Computed values

Task: estimate the r2SCAN result for a randomly substituted solid solution of GaxAl1−xAs (x = 0.891) (F-43m, #216).
Answer: volume 22.8 Å³ per atom

Q: What does r2SCAN give for the (0 1 0) face of Sc2FeSi2 (C2/m, #12) (Sc2FeSi2 termination above Sc2FeSi2)?
A: The tensile surface stress averaged over directions is 0.7 N/m.